First-principles data

- niobium tungsten aluminum carbide (Nb₃WAl₂C₂) (P3m1, #156), Si-for-C substitution (Si_{C}) (next to 6 Nb), 1 in 8: r2SCAN+SOC density of states N(E) averaged over approximately EF ± 0.4 eV 0.374 states/eV per atom
- Tl₂TeCl₂Br₄ (C2/m, #12), Cd-for-Tl substitution (Cd_{Tl}), 1 in 8: SevenNet-l3i5 (machine-learned potential) substitution energy 0.09 eV
- titanium tin carbide (Ti₃SnC) (Pm-3m, #221): r2SCAN B0 159 GPa
- scandium hafnium nitride (Sc₂Hf₃N₄) (P-3m1, #164), (10-11) slab, 5.4 Å film: PET-OMAD-S (machine-learned potential) surface energy per unit area 2.29 J/m^2
- Ag11AuSn4 (Pmmm), middle pair: r2SCAN d_min(Au–Au) 4.196 angstrom
- chalcopyrite CuBS₂, O-for-S substitution (O_{S}), 1 in 16: PBEsol substitution energy -1.54 eV
- MgPbSn2Te4 (P2/m), neutral Te vacancy (next to 1 Mg, 2 Pb and 3 Sn), 32-atom cell: PBE0 computed largest spacing between adjacent energy levels near the Fermi level 0.600 eV, computed energy separation between the highest filled and lowest empty states 0.600 eV
- intermetallic FrZnBi (P-6m2, #187), (11-20) slab, 9.4 Å film: r2SCAN ionization potential (IP) 3.43 eV
- sodium barium tantalum oxide (NaBa₂Ta₃O₉) (P-3m1, #164), S-for-O substitution (S_{O}) (4-fold site), 1 in 18: r2SCAN substitution energy 3.70 eV
- intermetallic RhIn₂ (Fm-3m, #225), (111) slab, 10.9 Å film: LDA (remark: doubtful) density of states N(E) averaged over approximately EF ± 0.2 eV 0.507 states/eV per atom
- SrCu₂GeSe₄ (Ama2, #40), B-for-Ge substitution (B_{Ge}), 1 in 4: PBEsol substitution energy 0.83 eV
- cesium thallium telluride (CsTlTe) (P3m1, #156), (11-20) slab, 9.9 Å film: HSE06 surface energy per unit area 0.12 J/m^2